First-principles data

Compound & System & Functional & Remark & log10 of the uptake rate ratio of Mo(110) to Si3N4 at 150 °C & log10 of the uptake rate ratio of Mo(110) to Si3N4 at 250 °C & log10 of the uptake rate ratio of Mo(110) to Si3N4 at 350 °C \\
\hline
bare Mo(110) vs. amorphous Si3N4 (4.3 nm⁻² NH2, 4.3 nm⁻² NH) & initial uptake of dicarbonyl(methylcyclopentadienyl)(nitrosyl)molybdenum after the inhibitor (dimethylamino)trimethylsilane (100 Pa; a layer with a one-molecule gap in each cell wherever it stays), precursor partial pressure 10 Pa & transition-state theory on optB88-vdW//r2SCAN+rVV10 (no better than guessing on published processes) & r2SCAN+rVV10 missed its lab check on sticking probabilities; first steps on ideal surfaces, not a film's selectivity; one patch of a glass that a learned potential made; the slab has a lower form; this approach missed its lab check on selectivity; uptake on Mo(110) may be too high & 9.8 & 9.0 & 8.4 \\